Simulation summary

Mg1 N2 Ni6 Zn1 (Fm-3m)
functional: r2SCAN
imaginary part of the interband dielectric function at 3 eV: 13
imaginary part of the interband dielectric function at 5 eV: 9.0

NbSi (P212121)
functional: r2SCAN
imaginary part of the interband dielectric function at 0.5 eV: 57
imaginary part of the interband dielectric function at 0.75 eV: 46
imaginary part of the interband dielectric function at 1 eV: 40
imaginary part of the interband dielectric function at 1.25 eV: 35
imaginary part of the interband dielectric function at 1.5 eV: 31
imaginary part of the interband dielectric function at 2 eV: 23